Computed values

crystal, symmetry, system, functional, remark, result
2H-MoTe2, -, aluminum replacing molybdenum (Al_Mo), r2SCAN+rVV10 with HSE06 band edges, a charge may not be stable; this method missed its lab check, lowest stable charge state q -2 e
CuAu-ordered GaAlAs2, P-4m2, "Ge on As's site, an ordered alloy", r2SCAN with HSE06 band edges, this method missed its lab check, most positive stable charge state 0.00 e; lowest stable charge state q -1 e
a-InGaO (In:Ga = 3:1), -, "O atom (neighbours Ga at 1.91 Å (which has 5 O), In at 2.23 Å (6 O), In at 2.25 Å (6 O), In at 2.36 Å (5 O)), defect-free, quenched sample 1, rearranged to a lower form, 1 eV broadening, energy scale calibrated to ZnO's measured peak", r2SCAN with half a core hole, such values missed their lab check; a learned potential made the glass, "E_onset (O K-edge, σ = 0.25 Mb) 532.06 eV; absorption-weighted mean photon energy ⟨E⟩ at the O K edge from 528 to 548 eV 538.18 eV; X-ray absorption peak energy E_p (O K edge, 1st of 2 peaks) 534.4 eV; O K-edge absorption peak energy (2nd of 2 peaks) 537.0 eV"
the gas-phase dissociation In(OAc)3⁺ (rearranged) → In(OAc)2⁺ + OAc, -, -, ωB97M-V//ωB97X-D3(BJ), not checked against measurements, dissociation energy at 0 K 1.48 eV